Simulation summary

Experimentally, TbMo2Fe10 (ThMn12 type, I4/mmm) has a saturation moment per atom of 0.377 μB (4.2 K). r²SCAN gives TbMo2Fe10 in Immm, orthorhombic (remark: 4f moments left out) a net magnetic moment of 1.78 μB/atom.